1. ReSSe in R3m: PBE+D3(BJ) DOS within ~0.2 eV of EF 0.704 states/eV per atom, mean Fermi velocity ⟨vF⟩ 3.461 10⁵ m/s
2. HfZr3 in P63/mmc, -0.8% biaxial strain in the (0001) plane: BLYP DOS within ~0.2 eV of EF 0.971 states/eV per atom
3. HfTi2Fe in P4/mmm: WC DOS within ~0.2 eV of EF 1.044 states/eV per atom, mean Fermi velocity ⟨vF⟩ 3.036 10⁵ m/s
4. Ru3Co2Ni in Cmmm: GGA-PBE DOS within ~0.2 eV of EF 1.224 states/eV per atom, spin polarization near the Fermi level 1.60 %, largest local spin magnetic moment μ_spin 0.860 μB